{"compound": "α-cristobalite SiO2(101) with a single-silanol surface concentration of 4.9 × 10¹⁴ cm⁻²", "system": "reaction O-Sn(NMe2)3* + H2 → O-SnH(NMe2)2* + HNMe2 (co-reactant's ligand exchange; following O-H* + Sn(NMe2)4 → O-Sn(NMe2)3* + HNMe2; the grafted Sn is bonded to one O of the surface), in-plane supercell area of 1.63 nm²", "method": "transition-state theory on rev-vdW-DF2//r²SCAN+rVV10", "remark": "r2SCAN+rVV10 missed its lab check on barriers", "log10 of the reaction rate per free site (s⁻¹) from the gas phase at 1 Torr and 100 °C": -5.4, "log10 of the reaction rate per free site (s⁻¹) from the gas phase at 1 Torr and 200 °C": -3.4, "log10 of the reaction rate per free site (s⁻¹) from the gas phase at 1 Torr and 300 °C": -2.2, "log10 of the reaction rate per free site (s⁻¹) from the gas phase at 1 Torr and 400 °C": -1.3}